Computed values

With r2SCAN+rVV10, we obtain for AlMe2Cl adsorbed on α-quartz SiO2(10-10) with 7.6 vicinal silanols per nm² (coverage 0.76 per nm², intact) (remark: this method missed its lab check) an adsorption energy referenced to ½ [Me2AlCl]2 of -0.71 eV.